Simulation summary

Within r²SCAN, diffusion of interstitial C in HfO2 in Pca21 (path: the lowest for long-range travel along one line, charge +4) (remark: a rival form or path lies close; not checked against measurements) is found to have a lowest principal component of the activation elastic dipole tensor, transition state minus the orientation average of the ground state (positive if the crystal expands) of -11.5 eV, a ΔP2 (ΔP1 ≤ ΔP2 ≤ ΔP3), principal values of the saddle-point elastic dipole minus the orientation-averaged ground-state dipole, positive = expansive of -7.6 eV and a largest principal value of the saddle-point elastic dipole tensor relative to the orientationally averaged ground-state dipole tensor (positive for lattice expansion) of 7.8 eV.